## amorphous InGaZnO4 (cooled at 270 K/ps), Zn atom (neighbours O at 1.79, 1.84 and 2.07 Å; nearest metal In at 2.94 Å; 2.11 Å from the defect) at an O vacancy (charge +2; the missing O was bonded to 1 In, 1 Ga and 1 Zn; nearest metals Zn at 2.1 Å, In at 2.5 Å, Ga at 3.0 Å, Ga at 3.1 Å and Ga at 3.5 Å)
HSE06 on r²SCAN geometries results
remark: such values missed their lab check; a learned potential made the glass; the sign means little, as η is near 1
⁶⁷Zn NMR quadrupolar coupling parameter C_Q: -53.9 MHz
EFG tensor asymmetry: 0.88